Simulation summary

[DFT (r2SCAN)] Ga2Ge2O7 (P2/m): ΔEf = -1.9 eV atom⁻¹
[DFT (r2SCAN)] CaBi2O6(0001) surface (P-31m), on: anion: E_ads(H) on an anion = -1.09 eV
[DFT (r2SCAN)] Ga2Ti5O3(0001) surface (P3m1): surface energy per unit area = 0.0 J/m2
[r²SCAN+U] Sr16Co7PdMo8O48 (P-1): mean atomic volume = 12 Å^3/atom
[DFT (r2SCAN)] BaSc3InN2 (P4/nmm): bulk elastic modulus = 55 GPa
[DFT (r2SCAN)] HfCoSn (F-43m): net spin moment = 0.0 μ_B/atom
[DFT (r2SCAN)] ScAsS3 (Pnma), (102) surface: surface energy per unit area = 0.1 J/m2
[DFT (r2SCAN)] RbSr2Mo2O8(OH)·H2O (Cm): self-trapping energy of the hole polaron = 1.32 eV, ε_STH − ε_VBM = 2.74 eV, O-site self-trapped hole (STH) level above the valence band edge = 2.74 eV